compound	system	functional	remark	vertical charge transition level (charge 0 to -1) above the valence-band maximum of 4H-SiC [eV]	lattice relaxation energy following the vertical 0 → -1 transition [eV]	vertical charge transition level (charge -1 to 0) above the valence-band maximum of 4H-SiC [eV]	lattice relaxation energy following the vertical -1 → 0 transition [eV]	mass-weighted distortion ΔQ (0/-1) [amu^½ Å]
near-interfacial C_i defect in the SiO2-on-4H-SiC(1-100) structure	0.9 Å into the 4H-SiC from interface 1, bonded to 3 C at charge +2, bonded to 3 C + 1 Si at charge -4	hybrid DFT (HSE06)	one site in one model; a metastable level; includes a wider rearrangement of the stack; the defect moves or rebonds away from this site; this method missed its lab check	3.44	0.51	2.40	0.54	1.5